PBE run on AlBiPd₄Y₄ in P4/m, +3% [100] uniaxial strain, lateral dimensions fixed (remark: doubtful) finished: ΔE vs. the undeformed cell = 7.408 meV per atom
PET-OMAD-S (machine-learned potential) run on BiIn in Pmmn, biaxial ε∥ = -2%, (001) plane finished: ΔE vs. the undeformed cell = 6.461 meV per atom, direction-averaged in-plane stress σip (positive for tension) = -1.849 GPa
PBEsol run on InGaAlSb3 in Imm2, +2% biaxial strain in the (100) plane, other dimensions held finished: ΔE vs. the undeformed cell = 8.408 meV per atom, direction-averaged in-plane stress σip (positive for tension) = 2.064 GPa
MACE-MPA-0+D3(BJ) (machine-learned potential) run on Mo₂Se₃Te in P3m1, uniaxially strained by -1% along [11-20] finished: ΔE vs. the undeformed cell = 0.925 meV per atom, uniaxial stress (+ tensile, − compressive) = -1.414 GPa
r2SCAN run on BaO₆SrTi₂ in Fm-3m, biaxial ε∥ = +2.4%, (001) plane finished: ΔE vs. the undeformed cell = 14.64 meV per atom, direction-averaged in-plane stress σip (positive for tension) = 7.821 GPa
PET-OMat-S (machine-learned potential) run on In₆Se₇ in P2₁/m, uniaxially strained by -1.6% along [010] finished: ΔE vs. the undeformed cell = 1.196 meV per atom, uniaxial stress (+ tensile, − compressive) = -0.891 GPa
PET-OMAD-S (machine-learned potential) run on WMo7N8 in P3m1, -4.5% biaxial strain in the (0001) plane finished: ΔE vs. the undeformed cell = 76.31 meV per atom, direction-averaged in-plane stress σip (positive for tension) = -31.08 GPa
PET-OMat-S (machine-learned potential) run on C₅Si₄Sn in R3m, ε_biax = +2% in the (10-10) plane, all other strains zero finished: ΔE vs. the undeformed cell = 13.11 meV per atom, direction-averaged in-plane stress σip (positive for tension) = 8.752 GPa
SevenNet-l3i5+D3(BJ) (machine-learned potential) run on GeO₈Sn₃ in Immm, ε_biax = +1.5% in the (100) plane, all other strains zero finished: ΔE vs. the undeformed cell = 5.904 meV per atom, direction-averaged in-plane stress σip (positive for tension) = 5.157 GPa
PET-OMAD-S (machine-learned potential) run on LiNaNbS₆Sb in R3, uniaxially strained by +3% along [0001] finished: ΔE vs. the undeformed cell = 1.714 meV per atom, uniaxial stress (+ tensile, − compressive) = 0.720 GPa
PET-OMat-S (machine-learned potential) run on Co₂FeMnNi₄ in C2/m, uniaxially strained by -1.2% along [001] finished: ΔE vs. the undeformed cell = 1.196 meV per atom, uniaxial stress (+ tensile, − compressive) = -2.976 GPa
GFN1-xTB (tight binding) run on CoNiSi₄ in C2/m, biaxial ε∥ = +2%, (001) plane finished: ΔE vs. the undeformed cell = 3.921 meV per atom, direction-averaged in-plane stress σip (positive for tension) = 2.170 GPa
PBEsol run on AlGa₂P₃ in P3m1, ε_biax = +2.4% in the (0001) plane, all other strains zero finished: ΔE vs. the undeformed cell = 14.75 meV per atom, direction-averaged in-plane stress σip (positive for tension) = 4.615 GPa
r2SCAN run on C₈Si₇Sn in P3m1, biaxial ε∥ = -0.8%, (0001) plane finished: ΔE vs. the undeformed cell = 2.580 meV per atom, direction-averaged in-plane stress σip (positive for tension) = -4.656 GPa
PET-OMat-S (machine-learned potential) run on hexagonal YAlO3 in P63/mmc, +3% biaxial strain in the (11-20) plane finished: ΔE vs. the undeformed cell = 17.60 meV per atom, direction-averaged in-plane stress σip (positive for tension) = 7.846 GPa
PET-OMat-S (machine-learned potential) run on C₂TaTi in R-3m, biaxial ε∥ = -1.5%, (0001) plane finished: ΔE vs. the undeformed cell = 8.404 meV per atom, direction-averaged in-plane stress σip (positive for tension) = -8.437 GPa
AM05 run on CoSiV in F-43m, uniaxially strained by +3% along [001] finished: ΔE vs. the undeformed cell = 9.308 meV per atom, uniaxial stress (+ tensile, − compressive) = 7.604 GPa
SevenNet-l3i5 (machine-learned potential) run on CoMnO₆Sr₂ in P4/mmm, uniaxially strained by -2% along [110] finished: ΔE vs. the undeformed cell = -4.680 meV per atom, uniaxial stress (+ tensile, − compressive) = 1.458 GPa
EAM (force field) run on PdPt₃ in Cmmm, +1% [100] uniaxial strain, lateral dimensions fixed finished: ΔE vs. the undeformed cell = 1.689 meV per atom, uniaxial stress (+ tensile, − compressive) = 3.508 GPa
SevenNet-l3i5 (machine-learned potential) run on AsIn₃PSb in Cm, ε_biax = +2.4% in the (100) plane, all other strains zero finished: ΔE vs. the undeformed cell = 11.18 meV per atom, direction-averaged in-plane stress σip (positive for tension) = 2.330 GPa
MACE-MPA-0+D3(BJ) (machine-learned potential) run on InGa2AlO6 in R3, -0.5% biaxial strain in the (0001) plane finished: ΔE vs. the undeformed cell = 0.668 meV per atom, direction-averaged in-plane stress σip (positive for tension) = -2.138 GPa
EAM (force field) run on AgTi₂ in I4/mmm, biaxial ε∥ = +2%, (001) plane finished: ΔE vs. the undeformed cell = 3.187 meV per atom, direction-averaged in-plane stress σip (positive for tension) = 1.278 GPa
PBE run on villiaumite (FNa), biaxial ε∥ = +2%, (001) plane finished: ΔE vs. the undeformed cell = 2.990 meV per atom, direction-averaged in-plane stress σip (positive for tension) = 1.777 GPa
PBE run on RbCl in Pm-3m, +3% biaxial strain in the (111) plane, other dimensions held finished: ΔE vs. the undeformed cell = 5.161 meV per atom, direction-averaged in-plane stress σip (positive for tension) = 0.897 GPa